Simulation summary

| Crystal | Symmetry | Case | Method | Remark | Result |
|---|---|---|---|---|---|
| monoclinic HfO2 | P21/c | S on O's site next to Sr on Hf's site, in its lowest form at each charge | DD-r2SCAN | not checked against measurements | minimum eigenvalue of the elastic dipole tensor P(q = +2), electron chemical potential at the VBM (positive for a defect that expands the host) 16.9 eV; middle principal elastic dipole moment at charge +2, Fermi level at VBM (sign convention: positive expands the crystal) 26.9 eV; elastic dipole tensor, max. principal value (q = +2, E_F at VBM, > 0 for expansion) 31.7 eV |
| zinc-blende GaAs | F-43m | interstitial Ge, in the lowest form on its migration path | GGA-PBEsol | the same calculation in r2SCAN missed its lab check | lowest eigenvalue of the elastic dipole tensor in charge state 0 (positive for lattice expansion) 6.4 eV; intermediate principal elastic dipole component, charge 0 (sign convention: positive = expansive) 9.7 eV; maximum eigenvalue of the elastic dipole tensor P_ij for q = 0 (positive = expansive) 19.5 eV |
| 4H-silicon carbide | - | defect pair of a substitutional P impurity at the C site and a substitutional Be impurity at the Si site (P_C–Be_Si), lowest formation energy configuration for each q | r²SCAN | the spin is unsure; not checked against measurements | minimum eigenvalue of the elastic dipole tensor P(q = +1), electron chemical potential at the VBM (positive for a defect that expands the host) 0.2 eV; middle principal elastic dipole moment at charge +1, Fermi level at VBM (sign convention: positive expands the crystal) 14.3 eV; elastic dipole tensor, max. principal value (q = +1, E_F at VBM, > 0 for expansion) 17.7 eV |
| monoclinic zirconia | P2₁/c | defect pair of a substitutional Ta impurity at the Zr site and a substitutional C impurity at the O site (Ta_Zr–C_O), lowest formation energy configuration for each q | HSE | not checked against measurements | minimum eigenvalue of the elastic dipole tensor P(q = -1), electron chemical potential at the VBM (positive for a defect that expands the host) -1.4 eV; middle principal elastic dipole moment at charge -1, Fermi level at VBM (sign convention: positive expands the crystal) -0.3 eV; elastic dipole tensor, max. principal value (q = -1, E_F at VBM, > 0 for expansion) 3.9 eV |
| corundum (alumina) | - | defect pair of a substitutional Zn impurity at the Al site and a substitutional Ge impurity at the Al site (Zn_Al–Ge_Al), lowest formation energy configuration for each q | DD-r2SCAN | the supercell may bias an open shell's anisotropy; not checked against measurements | minimum eigenvalue of the elastic dipole tensor P(q = +1), electron chemical potential at the VBM (positive for a defect that expands the host) 4.5 eV; middle principal elastic dipole moment at charge +1, Fermi level at VBM (sign convention: positive expands the crystal) 7.9 eV; elastic dipole tensor, max. principal value (q = +1, E_F at VBM, > 0 for expansion) 14.6 eV |
| C | Fd-3m | Sn on C's site next to interstitial C, in its lowest form at each charge | DD-r2SCAN | depends on the cell's size | minimum eigenvalue of the elastic dipole tensor P(q = +1), electron chemical potential at the VBM (positive for a defect that expands the host) 55.4 eV; middle principal elastic dipole moment at charge +1, Fermi level at VBM (sign convention: positive expands the crystal) 66.4 eV; elastic dipole tensor, max. principal value (q = +1, E_F at VBM, > 0 for expansion) 110.5 eV |
| wurtzite GaN | P63mc | F on N's site next to Sc on Ga's site, in its lowest form at each charge | r²SCAN | not checked against measurements | minimum eigenvalue of the elastic dipole tensor P(q = +2), electron chemical potential at the VBM (positive for a defect that expands the host) 7.3 eV; middle principal elastic dipole moment at charge +2, Fermi level at VBM (sign convention: positive expands the crystal) 16.7 eV; elastic dipole tensor, max. principal value (q = +2, E_F at VBM, > 0 for expansion) 17.4 eV |
| monoclinic gallium oxide | - | defect pair of a substitutional C impurity at the O site and a substitutional Be impurity at the Ga site (C_O–Be_Ga), lowest formation energy configuration for each q | r²SCAN | not checked against measurements | minimum eigenvalue of the elastic dipole tensor P(q = +3), electron chemical potential at the VBM (positive for a defect that expands the host) -4.0 eV; middle principal elastic dipole moment at charge +3, Fermi level at VBM (sign convention: positive expands the crystal) 4.7 eV; elastic dipole tensor, max. principal value (q = +3, E_F at VBM, > 0 for expansion) 20.9 eV |
| diamond cubic Si | Fd-3m | Sb on Si's site next to interstitial C, in its lowest form at each charge | DD-r2SCAN | - | lowest eigenvalue of the elastic dipole tensor in charge state 0 (positive for lattice expansion) 2.5 eV; intermediate principal elastic dipole component, charge 0 (sign convention: positive = expansive) 9.8 eV; maximum eigenvalue of the elastic dipole tensor P_ij for q = 0 (positive = expansive) 22.5 eV |
| quartz (silica) | P3₂21 | defect pair of a substitutional P impurity at the Si site and a substitutional Ga impurity at the Si site (P_Si–Ga_Si), lowest formation energy configuration for each q | HSE | not checked against measurements | lowest eigenvalue of the elastic dipole tensor in charge state 0 (positive for lattice expansion) -3.2 eV; intermediate principal elastic dipole component, charge 0 (sign convention: positive = expansive) -0.7 eV; maximum eigenvalue of the elastic dipole tensor P_ij for q = 0 (positive = expansive) 3.9 eV |